Simulation summary

formula	symmetry	case	method	result
Hf2Zr2C3N	R3m	+1.5% uniaxial strain along [0001], other dimensions held	MACE-MPA-0 (machine-learned potential)	energy relative to the unstrained structure 4.367 meV per atom; uniaxial stress (tension positive) 7.255 GPa
NbO2	C2/m, #12	+1.5% (001) biaxial strain	WC	energy relative to the unstrained structure 7.753 meV per atom; mean in-plane stress σ∥ (positive = tensile) 6.089 GPa
Mg2Ni3Ga	R-3m, #166	+3% [1-100] uniaxial strain	SevenNet-l3i5 (machine-learned potential)	energy relative to the unstrained structure 4.450 meV per atom; uniaxial stress (tension positive) 3.404 GPa
beta-Ag2Se	-	-1.5% (001) biaxial strain	PET-MAD-S 1.6 (machine-learned potential)	energy relative to the unstrained structure 1.402 meV per atom; mean in-plane stress σ∥ (positive = tensile) -0.677 GPa